Simulation summary

r2SCAN run on SnSb2Se5 in P1 (remark: signs depend on the cell's orientation) finished: second-harmonic generation coefficient d31 = -9.28 pm/V, second-harmonic generation coefficient d22 = 4.35 pm/V, second-harmonic generation coefficient d14 = -3.07 pm/V, second-harmonic generation coefficient d12 = 0.64 pm/V
r2SCAN run on La2Ag2O2TeSe in P4mm (remark: signs depend on the cell's orientation) finished: second-harmonic generation coefficient d31 = 5.22 pm/V, second-harmonic generation coefficient d33 = -2.62 pm/V
r2SCAN run on scandium gallium molybdenum oxide (ScGaMoO6) in P42nm (remark: signs depend on the cell's orientation) finished: second-harmonic generation coefficient d33 = -7.93 pm/V, second-harmonic generation coefficient d31 = -5.19 pm/V
r2SCAN run on Ba2TiOF6 in Cc (remark: signs depend on the cell's orientation) finished: second-harmonic generation coefficient d33 = -5.51 pm/V, second-harmonic generation coefficient d11 = 2.88 pm/V, second-harmonic generation coefficient d13 = 2.66 pm/V, second-harmonic generation coefficient d31 = -2.16 pm/V, second-harmonic generation coefficient d32 = -1.03 pm/V, second-harmonic generation coefficient d12 = 0.88 pm/V
r2SCAN run on Ag2HgSiSe2S2 in C2 (remark: signs depend on the cell's orientation) finished: second-harmonic generation coefficient d23 = -60.2 pm/V, second-harmonic generation coefficient d22 = -59.1 pm/V, second-harmonic generation coefficient d16 = -27.4 pm/V, second-harmonic generation coefficient d14 = -24.3 pm/V
r2SCAN run on BaAu2GeSe2S2 in C2 (remark: signs depend on the cell's orientation) finished: second-harmonic generation coefficient d16 = 22.6 pm/V, second-harmonic generation coefficient d23 = -11.9 pm/V, second-harmonic generation coefficient d14 = -9.47 pm/V, second-harmonic generation coefficient d22 = -4.34 pm/V
r2SCAN run on melilite-type Ba2ZnGe2OS6 (remark: signs depend on the cell's orientation) finished: second-harmonic generation coefficient d14 = -1.38 pm/V
r2SCAN run on AgZn3GaS5 in P1 (remark: signs depend on the cell's orientation) finished: second-harmonic generation coefficient d33 = 0.58 pm/V, second-harmonic generation coefficient d16 = -0.55 pm/V, second-harmonic generation coefficient d31 = -0.50 pm/V, second-harmonic generation coefficient d14 = -0.02 pm/V